Calculated properties

(100)-oriented tetragonal Ni2HfSi2 surface [I4/mmm], 5.6-Å-thick slab | DFT-r2SCAN | work function: 4.7 eV
cubic calcium hexaboride (CaB6) [Pm-3m], (110) slab, 14.6-Å-thick slab | DFT-r2SCAN | work function: 5.2 eV; vs experimental value: CaB6 (Pm-3m): work function = 2.86 eV (thermionic emission)
(100)-oriented orthorhombic Al4Ni3Pt surface [Cmmm], 5.8-Å-thick slab | DFT-PBEsol | work function: 4.2 eV
(001)-oriented orthorhombic GaAu surface [Pnma], 6.3-Å-thick slab | PBEsol+D3 | work function: 4.2 eV
TiNb3C2N2 [P-6m2], (11-20) surface, 6.1 Å film | WC | work function: 3.6 eV
La3Pb7 [Cmmm], (100) surface, 9.5 Å film | DFT-r2SCAN | work function: 3.5 eV
TaNbP2 [Imm2], (100) surface, 8.3 Å film | DFT-PBE | work function: 4.6 eV
(110)-oriented tetragonal ordered Ta0.5Nb0.5Ru surface [P4/mmm], 8.5-Å-thick slab | DFT-PBEsol | work function: 4.7 eV
PtGe2 [Pnnm], (010) surface, 9.3 Å film | DFT-PBE | work function: 4.7 eV
(100)-oriented tetragonal Ba2Sb surface [I4/mmm], 10.6-Å-thick slab | DFT (LDA) | work function: 0.9 eV
(001)-oriented MnP-type platinum monogermanide surface, 9.1-Å-thick slab | DFT-PBEsol | work function: 4.8 eV
CaAg [Cmcm], (001) surface, 4.7 Å film | r2SCAN+rVV10 | work function: 3.3 eV
(110)-oriented orthorhombic NiPtFe2 surface [Pmmm], 4.2-Å-thick slab | DFT-PBEsol | work function: 5.0 eV
KNi2Se2 [I4/mmm], (101) surface, 3.7 Å film | DFT-PBEsol | work function: 4.4 eV
(010)-oriented orthorhombic PdFe3 surface [Cmmm], 6.3-Å-thick slab | WC | work function: 4.7 eV
(001)-oriented monoclinic PdCo surface [C2/m], 8.7-Å-thick slab | DFT-r2SCAN | work function: 4.6 eV